First-principles data

cubic Ba2BiMgO6 (Fm-3m) by DFT-r2SCAN -> 5p orbital population per Ba atom (occupied states) 5.9, centre of gravity of the occupied Ba 5p states with respect to the Fermi energy -10.28 eV, 6s orbital population per Bi atom (occupied states) 0.9, centre of gravity of the occupied Bi 6s states with respect to the Fermi energy -8.37 eV, 6p orbital population per Bi atom (occupied states) 1.1, centre of gravity of the occupied Bi 6p states with respect to the Fermi energy -3.74 eV
monoclinic Rb4SnSiS6 (Cm) by r2SCAN+rVV10 shifted to the HSE06 gap -> index of refraction for b-polarized light (589 nm) 1.91, refractive index at 589 nm in a direction 55° from the a axis 2.03, refractive index at 589 nm at 21° to the c axis 2.04
tetragonal CaAl (I4/mmm) by DFT-r2SCAN -> ħω_p 3.51 eV, Fermi-surface rms average of vF 4.81 ×10⁵ m/s, bulk resistivity × electron mean free path 20.1 ×10⁻¹⁶ Ω m², min. plasma freq. 3.03 eV, largest principal value of ωp 4.30 eV, product of resistivity and electron mean free path along the most favourable axis 13.7 ×10⁻¹⁶ Ω m²
triclinic Zn2MnTaO6 (P1) by r2SCAN+U -> principal EFG component Vzz at the Mn site -2.35 ×10²¹ V/m², EFG asymmetry (Mn) 0.27, absolute value of the nuclear quadrupole coupling constant of manganese 18.7 MHz, highest nuclear quadrupole resonance frequency of manganese 5.54 MHz, principal EFG component Vzz at the Ta site -15.7 ×10²¹ V/m², EFG asymmetry (Ta) 0.21